formula & space group & case & theory & result \\
\hline
copper & Fm$\bar{3}$m, No. 225 & B-N interstitial pair, 108-site supercell, B–N distance 1.37 Å, 3 shared host neighbors, B coordinated by 6 Cu and N by 4 Cu & DFT (r2SCAN) & V$_{rel}$(pair) − ΣV_rel(isolated defects) 3.1 Å^3; largest displacement among the host lattice atoms 0.42 Å; q$_{Bader}$(B) 0.67 e; shortest boron-copper distance 2.00 Å; q$_{Bader}$(N) -1.66 e; shortest nitrogen-copper distance 1.82 Å \\
aluminum & Fm$\bar{3}$m, No. 225 & substitutional-interstitial Ti-N pair (Ti on the Al site), supercell of 108 sites, pair distance 1.92 Å, 3 shared host neighbours, N with 3 neighbouring Al & DFT (r2SCAN) & V$_{rel}$(pair) − ΣV_rel(isolated defects) 1.2 Å^3; largest displacement among the host lattice atoms 0.17 Å; q$_{Bader}$(Ti) 1.14 e; shortest titanium-aluminum distance 2.81 Å; Ti off-site displacement 0.04 Å; q$_{Bader}$(N) -2.26 e \\